Simulation summary

compound  system  functional  remark  a_iso(²⁷Al) [MHz]  ²⁷Al anisotropic hyperfine constant b (A∥ = a + 2b) [MHz]
diamond (C)  substitutional B paired with substitutional Al, charge -1, spin 1/2, about C3v symmetry, nucleus: Al with 3 C at 1.78 Å and 1 B at 1.86 Å, part of the defect, 1.86 Å from the atom with the most spin  HSE06  the isotropic part lacks core polarization  183  50.2